Crystal & System & Method & Remark & (+1/0) charge transition level above the a-La$_2$O$_3$ VBM [eV] & Conduction band minimum of amorphous La$_2$O$_3$ minus the (+1/0) charge transition level [eV] & (+1/0) charge transition level above the a-SiO$_2$ VBM [eV] & Conduction band minimum of amorphous SiO$_2$ minus the (+1/0) charge transition level [eV] \\
\hline
near-interface oxygen vacancy in a-La$_2$O$_3$/a-SiO$_2$ & 1.8 Å deep in the a-La$_2$O$_3$ layer measured from interface 1, bonded to 4 La & HSE06 & one site in one model; a metastable level; the glass itself may hold the carrier; a nearby site is lower; a lower state of another sort isn't counted; this method missed its lab check & 4.18 & 0.55 & 6.26 & 1.21 \\